First-principles data

At the HSE06 hybrid DFT level, Ga18InLa5Ca6O6S36 (P1, #1) shows an E_f of -1.52 eV atom⁻¹.
At the r2SCAN meta-GGA level, Sr3As2O6 (R3c, #161) shows an E_f of -2.33 eV atom⁻¹.
At the r2SCAN meta-GGA level, Mn4Ti4Si7 (I4/mmm, #139) shows an E_f of -0.58 eV atom⁻¹.
According to r2SCAN meta-GGA, In4Zr5C4 (P-3m1, #164) has an E_f of -0.71 eV atom⁻¹.
At the r2SCAN meta-GGA level, ScV2O4 (Cmmm) shows an E_f of -2.79 eV atom⁻¹.
According to r2SCAN meta-GGA, Ti3Zr3Sr4O16 (C2, #5) has an E_f of -3.50 eV atom⁻¹.
At the r2SCAN meta-GGA level, Lu16O23 (P1, #1) shows an E_f of -3.78 eV atom⁻¹.
At the r2SCAN+rVV10 level, CuRbSe (Cmcm, #63) shows an E_f of -0.79 eV atom⁻¹.
According to r2SCAN+rVV10, Tc3Mo2WRbCsSb3Se3 (P21/m, #11) has an E_f of -0.47 eV atom⁻¹.
At the r2SCAN meta-GGA level, MgBi2O6 (P-31m, #162) shows an E_f of -1.28 eV atom⁻¹.
According to rev-vdW-DF2, BOI (Pnma, #62) has an E_f of -1.33 eV atom⁻¹.
At the r2SCAN meta-GGA level, AlMg3LiTe5 (C222, #21) shows an E_f of -0.97 eV atom⁻¹.
At the r2SCAN meta-GGA level, Zr2N2Te (C2/c) shows an E_f of -1.65 eV atom⁻¹.
At the HSE06 hybrid DFT level, InSe (Pnnm, #58) shows an E_f of -0.59 eV atom⁻¹. In the lab, InSe (phase not stated) shows a formation enthalpy of -28 kcal/mol (298 K).
According to r2SCAN meta-GGA, In3Pd2Tm3 (P-62m, #189) has an E_f of -0.83 eV atom⁻¹.
According to r2SCAN+U+rVV10, Cu2SO4 (I41/amd, #141) has an E_f of -1.02 eV atom⁻¹. Experimentally, Cu2SO4 (Fddd) has a formation enthalpy of -748 kJ/mol (298.15 K).
According to r2SCAN+rVV10, CrSn2O12P2 (P21/c, #14) has an E_f of -2.09 eV atom⁻¹.
At the r2SCAN meta-GGA level, Ga2Os6Hf5 (I4/mmm, #139) shows an E_f of -0.66 eV atom⁻¹.
At the HSE06+D3 level, YTlSe2 (R-3m, #166) shows an E_f of -1.59 eV atom⁻¹.
According to r2SCAN meta-GGA, Pt4Ag3In (R-3m) has an E_f of -0.17 eV atom⁻¹.
According to HSE06+D3, W4SbN71 (P1, #1) has an E_f of 0.68 eV atom⁻¹.
According to r2SCAN+rVV10, Tl6W2TeO18 (P321) has an E_f of -1.33 eV atom⁻¹.
According to r2SCAN meta-GGA, Fe5Ge3B (P63/mcm, #193) has an E_f of 0.03 eV atom⁻¹.
According to r2SCAN meta-GGA, Pd4KAs2 (R-3m, #166) has an E_f of -0.41 eV atom⁻¹.